HSE06 ΔSCF on r2SCAN+rVV10 geometries predicts that a surface Ga atom (bonded to 3 As, and to O of the adsorbate; 0.5 Å below the adsorbate-free surface's top heavy atom) beside reacted H2O2 (split into H2O (on Ga) and O (on As and Ga)) on clean (110)-oriented GaAs surface (coverage = 0.74/nm2) (remark: its lab check passed, but had no case like this; its calibration, in a metal, may not carry over; other products may be lower) has a binding energy Eb of the gallium 2p3/2 level with respect to the vacuum level of the surface without adsorbates (calibrated to one measured line) of 1121.94 eV.
HSE06 ΔSCF on r2SCAN+rVV10 geometries gives a surface Ga atom (bonded to 5 O, and to O of the adsorbate; 1.7 Å below the adsorbate-free surface's top heavy atom) beside the adsorbed product of the step O-Sn(NMe2)3* + H2O → O-Sn(NMe2)2(OH)* + HNMe2 (earlier: Sn(NMe2)4 binds at O-H and loses NMe2 as HNMe2) on hydroxyl-terminated beta-Ga₂O₃ (010) surface carrying 5.8 OH/nm² at terminal sites and 5.8 OH/nm² at bridging sites (coverage = 0.73/nm2) (remark: its lab check passed, but had no case like this; its calibration, in a metal, may not carry over; the product may have lower forms) a binding energy Eb of the gallium 2p3/2 level with respect to the vacuum level of the surface without adsorbates (calibrated to one measured line) of 1122.56 eV.